First-principles data

According to rVV10, a neutral tantalum vacancy (V_Ta) in TaSn2S2Se4 (#156) (36 atoms per supercell) has an average DOS within approximately ±0.4 eV of the Fermi level of 0.302 states/eV per atom.
At the HSE level, a neutral Ca vacancy in CaYRh2 (P4/mmm) (32-atom cell) shows an average DOS within approximately ±0.4 eV of the Fermi level of 0.339 states/eV per atom.
At the r²SCAN level, a neutral iron vacancy (V_Fe) in FePt2Ni (#99) (32 atoms per supercell) shows an average DOS within approximately ±0.4 eV of the Fermi level of 0.758 states/eV per atom, a spin polarisation in the vicinity of the Fermi level of -44.91 %, a M_tot per cell of 33.47 Bohr magnetons and a largest single-site spin moment (m_max) of 3.306 Bohr magnetons.
According to HSE, MoRh4Pt4 (#139) has an average DOS within approximately ±0.4 eV of the Fermi level of 0.727 states/eV per atom.
At the r2SCAN+D3(BJ)+SOC level, a neutral scandium vacancy (V_Sc) in Sc2Ru3In (#65) (24 atoms per supercell) shows an average DOS within approximately ±0.4 eV of the Fermi level of 0.750 states/eV per atom.
At the rVV10 level, SrIrO3 (#186) shows an average DOS within approximately ±0.4 eV of the Fermi level of 0.468 states/eV per atom.
At the BLYP level, Hf2ZrTi3Sn3 (Amm2) shows an average DOS within approximately ±0.4 eV of the Fermi level of 0.790 states/eV per atom.
At the GGA-PBEsol level, a neutral Sc vacancy (site 3 of 3) in Sc5CuZn4 (P4/mmm) (40-atom cell) shows an average DOS within approximately ±0.4 eV of the Fermi level of 0.832 states/eV per atom.
According to AM05, a neutral cesium vacancy (V_Cs) in CsPdTe (#12) (36 atoms per supercell) has an average DOS within approximately ±0.4 eV of the Fermi level of 0.524 states/eV per atom.
According to HSE, a neutral tantalum-on-titanium antisite defect (Ta_Ti) in Ta3WTi2C6 (#2) (24 atoms per supercell) has an average DOS within approximately ±0.4 eV of the Fermi level of 0.243 states/eV per atom.
At the HSE level, a neutral Ru interstitial in Ru3Pd2Ni3Ge8 (Pm) (32-atom cell) shows an average DOS within approximately ±0.4 eV of the Fermi level of 0.220 states/eV per atom.
According to GGA-PBEsol, güggenite (MgCu2O3) has an average DOS within approximately ±0.4 eV of the Fermi level of 0.346 states/eV per atom.
According to GGA-PBEsol, Al substituting for Ge (next to 1 Ge and 3 Sn) in Sn2Ge3C (Cm) (1 in 18) has an average DOS within approximately ±0.4 eV of the Fermi level of 0.109 states/eV per atom.
According to TM, Ba substituting for Sr in Sr2CaAl9 (R-3m) (1 in 8) has an average DOS within approximately ±0.4 eV of the Fermi level of 0.408 states/eV per atom.
At the r²SCAN level, LaOs2B2 (#70) shows an average DOS within approximately ±0.4 eV of the Fermi level of 0.412 states/eV per atom.
According to vdW-DF-cx, Ta3TiVC5 (R3m) has an average DOS within approximately ±0.4 eV of the Fermi level of 0.356 states/eV per atom.
At the HSE12 level, tin on the indium site (Sn_In) in Mg5Zn2In (#69) (1 in every 4 substituted) shows an average DOS within approximately ±0.4 eV of the Fermi level of 0.327 states/eV per atom.
According to HISS, a neutral Sn-on-Ge antisite in Sr2SnGe2 (P4/mbm) (30-atom cell) has an average DOS within approximately ±0.4 eV of the Fermi level of 0.343 states/eV per atom.
At the r²SCAN level, Al substituting for Sn in La3Ag4Sn2Ge2 (C2/m) (1 in 6) shows an average DOS within approximately ±0.4 eV of the Fermi level of 0.315 states/eV per atom.
According to GGA-PBEsol, a neutral gold-on-nickel antisite defect (Au_Ni) (site 1 of 2) in Ni2AuCu (#119) (32 atoms per supercell) has an average DOS within approximately ±0.4 eV of the Fermi level of 1.260 states/eV per atom, a spin polarisation in the vicinity of the Fermi level of -28.90 %, a M_tot per cell of 4.283 Bohr magnetons and a largest single-site spin moment (m_max) of 0.316 Bohr magnetons.
According to r²SCAN, Ir substituting for Co in VCo2Ga (Fm-3m) (25% Ir) has an average DOS within approximately ±0.4 eV of the Fermi level of 0.390 states/eV per atom, a M_tot per cell of 4 Bohr magnetons and a largest single-site spin moment (m_max) of 1.437 Bohr magnetons.
According to HSE12s, iron on the silicon site (Fe_Si) in Hf5Si3 (#193) (Fe doping level: 16.7%) has an average DOS within approximately ±0.4 eV of the Fermi level of 0.447 states/eV per atom, a spin polarisation in the vicinity of the Fermi level of 5.21 %, a M_tot per cell of 2.752 Bohr magnetons and a largest single-site spin moment (m_max) of 3.528 Bohr magnetons.
According to HSE, iridium on the titanium site (Ir_Ti) in L12 TiAl3 (Ir doping level: 11.1%) has an average DOS within approximately ±0.4 eV of the Fermi level of 0.389 states/eV per atom.
At the r²SCAN level, Y substituting for La in La6RhCo2 (P-31m) (1 in 18) shows an average DOS within approximately ±0.4 eV of the Fermi level of 0.883 states/eV per atom.